Computed values

According to r2SCAN + one-dimensional multiphonon theory with HSE06 coupling, a gallium–platinum defect pair (Ga_Si–Pt_Si) in Si (total spin moment of 0 μB in the +1 charge state and 1 μB in the 0 charge state) (remark: such values missed their lab check badly, and real capture can be far faster) has a hole capture cross-section σ_p at 300 K via direct multiphonon emission, defect charge q = 0 before capture of 1.6e-15 cm².
According to DD-r2SCAN + one-dimensional multiphonon theory with HSE06 coupling, substitutional sodium on the hafnium site in monoclinic HfO2 in P2_1/c (total spin moment of 3 μB in the +2 charge state and 2 μB in the +1 charge state) (remark: the spin is unsure; the same atoms are lower as another defect; the host also self-traps holes; from an extrapolated curve; such values missed their lab check badly, and real capture can be far faster) has a hole capture cross-section σ_p at 300 K via direct multiphonon emission, defect charge q = +1 before capture of 5.3e-17 cm².
At the DD-r2SCAN + one-dimensional multiphonon theory with HSE06 coupling level, a tin–vacancy defect pair (Sn_Ga–Va_Ga) in GaN (total spin moment of 3 μB in the +1 charge state and 2 μB in the 0 charge state) (remark: the spin is unsure; from an extrapolated curve; depends on where the coupling is taken; such values missed their lab check badly, and real capture can be far faster) shows a hole capture cross-section σ_p at 300 K via direct multiphonon emission, defect charge q = 0 before capture of 4.2e-16 cm².
According to DD-r2SCAN + one-dimensional multiphonon theory with HSE06 coupling, Au on Si's site in β-Si3N4 in P63/m (net spin 2 μB at charge +1 and 1 μB at charge 0) (remark: the spin is unsure; such values missed their lab check badly, and real capture can be far faster) has a hole capture cross-section σ_p at 300 K via direct multiphonon emission, defect charge q = 0 before capture of 2.7e-15 cm².
According to DD-r2SCAN + one-dimensional multiphonon theory with HSE06 coupling, substitutional gold on the gallium site in InGaZnO4 in P2/m (cation-ordered cell, M = 0 μB at charge 0, M = 1 μB at charge -1) (remark: such values missed their lab check badly, and real capture can be far faster) has an electron capture cross-section σ_n at 300 K via direct multiphonon emission, defect charge q = 0 before capture of 2.6e-15 cm².
At the HISS + one-dimensional multiphonon theory with HSE06 coupling level, tantalum at an interstitial site in 4H-SiC in P6_3mc (total spin moment of 1 μB in the +2 charge state and 0 μB in the +1 charge state) (remark: from an extrapolated curve; other routes probably dominate; such values missed their lab check badly, and real capture can be far faster) shows an electron capture cross-section σ_n at 300 K via direct multiphonon emission, defect charge q = +2 before capture of 7.4e-21 cm².
At the DD-r2SCAN + one-dimensional multiphonon theory with HSE06 coupling level, a substitutional yttrium atom in Ge (total spin moment of 0 μB in the +1 charge state and 1 μB in the 0 charge state) (remark: it has rearranged away from the named sites; one charge is never the lowest (negative U); such values missed their lab check badly, and real capture can be far faster) shows a hole capture cross-section σ_p at 300 K via direct multiphonon emission, defect charge q = 0 before capture of 1.7e-14 cm².
According to r2SCAN + one-dimensional multiphonon theory with HSE06 coupling, carbon at an interstitial site in α-Al2O3 in R-3c (total magnetization (μB): 1 for q = +1, 0 for q = 0, metastable minimum for q = +1) (remark: one charge is never the lowest (negative U); other routes probably dominate; such values missed their lab check badly, and real capture can be far faster) has an electron capture cross-section σ_n at 300 K via direct multiphonon emission, defect charge q = +1 before capture of 1.1e-24 cm².
According to r2SCAN + one-dimensional multiphonon theory with HSE06 coupling, a hafnium–hydrogen defect pair (Hf_Si–H_i) in alpha-quartz SiO2 (total magnetization (μB): 1 for q = 0, 0 for q = -1, metastable minimum for q = -1) (remark: one charge is never the lowest (negative U); one vibration describes it poorly; such values missed their lab check badly, and real capture can be far faster) has an electron capture cross-section σ_n at 300 K via direct multiphonon emission, defect charge q = 0 before capture of 4.7e-16 cm².
According to HISS + one-dimensional multiphonon theory with HSE06 coupling, substitutional germanium on the nitrogen site in AlN (total spin moment of 2 μB in the +3 charge state and 3 μB in the +2 charge state) (remark: one charge is never the lowest (negative U); a lower electronic state was found; one vibration describes it poorly; the repulsion is overstated; such values missed their lab check badly, and real capture can be far faster) has a hole capture cross-section σ_p at 300 K via direct multiphonon emission, defect charge q = +2 before capture of 1.6e-19 cm².